Simulation summary

According to PET-OMAD-S (machine-learned potential), Ag2InGaSSe3 (#1) has a wavenumber of the lowest-lying optical phonon at the Brillouin zone centre (negative if imaginary) of 25.60 1/cm.
At the HSE level, AuPbCl3 (#6) shows a calculated band gap of 4.16 eV.
According to HSE, Al4NP2As (Pm) has a calculated band gap of 0.53 eV.
According to GGA-PBEsol, Sc2NbZn (P4/mmm) has a bulk modulus of 92 GPa.
At the LDA+SOC level, Ta4CP2N (#164) (remark: doubtful: it includes the strain energy of another functional's geometry) shows a formation energy of -0.89 eV per atom.
According to WC, HgCd5S3Se3 (P3m1) has an atomic volume of 26.8 Å3/atom.
At the GGA-PBEsol level, VPd2Cu (P4/mmm) shows a bulk modulus of 200 GPa.
At the SevenNet-l3i5 (machine-learned potential) level, Hf2Pt2ZnHg (C2/m) (-0.8% biaxial strain in the (001) plane) shows a wavenumber of the lowest-lying optical phonon at the Brillouin zone centre (negative if imaginary) of 38.78 1/cm.
According to r²SCAN, Na2WOCl5 (I4mm) has a crystallographic density Dx of 3.076 g/cm3, a nearest-neighbor distance averaged over all atoms of 2.361 angstrom, a cell parameter a of 6.819 angstrom, a unit-cell parameter c of 9.823 angstrom and an average Na-site bond length (12 nearest neighbors) of 3.484 angstrom.
According to HSE, LaAg3Si2 (#65) has a wavenumber of the lowest-lying optical phonon at the Brillouin zone centre (negative if imaginary) of 40.36 1/cm.
According to HSE03, PdGaSn (#216) (on the lattice of PdAlSn) (remark: without LO-TO splitting) has a top zone-centre optical mode of 172 1/cm.
According to PET-OMAD-S (machine-learned potential), B1 ZrN has a ν (Hill average) of 0.265, a longitudinal wave velocity of the polycrystalline aggregate of 7.513 km s⁻¹, a S-wave velocity of the polycrystalline material of 4.251 km s⁻¹ and a Debye temperature derived from elastic moduli of 618.7 K. In experiments on ZrN (Fm-3m), the Poisson's ratio is 0.25 and the Debye temperature is 515 K (calorimetric).
At the DFT-LDA level, InAlPSb (#160) shows an atomic volume of 26.5 Å3/atom.
At the HSE level, Pb6S5Te (C2/m) shows an atomic volume of 27.9 Å3/atom.
At the HSE06+D3 level, solid hydrogen peroxide (HO) shows a unit-cell parameter c of 7.617 angstrom, a crystallographic density Dx of 1.823 g/cm3, a nearest-neighbor distance averaged over all atoms of 0.992 angstrom, a minimum first-shell distance around H of 0.992 angstrom and a longest H bond length in the first coordination shell of 0.992 angstrom. As measured, it has a = 4.004, c = 7.832 Å (single crystal, 110 K, neutron diffraction) and a density of 1.6434 g/cm³ (solid, 268.7 K).
At the r²SCAN level, Sn3InO (Pm-3m) shows an electronic DOS in a window of about ±0.2 eV centered on the Fermi energy of 0.388 states/eV per atom.